Crystal & Symmetry & Method & E$_f$ [eV/atom] \\
\hline
BiAuKBr & P4/nmm & optB86b-vdW & -0.65 \\
ZnNiHoSi$_2$ & I-4m2 & r²SCAN & -0.68 \\
ordered Ga$_{0.5}$Al$_{1.5}$S$_3$ & P1 & r²SCAN & -1.13 \\
ScInP$_2$O$_8$ & I-4m2 & HSE & -2.56 \\
Sr4Hf3Si(BO3)8 & R-3 & r²SCAN & -3.11 \\
NiAs-type SnIr & - & r²SCAN+rVV10 & -0.26 \\
Al$_2$SrGe$_2$As$_2$ & R-3m & r²SCAN+rVV10 & -0.62 \\
AuSi$_2$P$_3$ & Cmc2$_1$ & HSEsol & -0.19 \\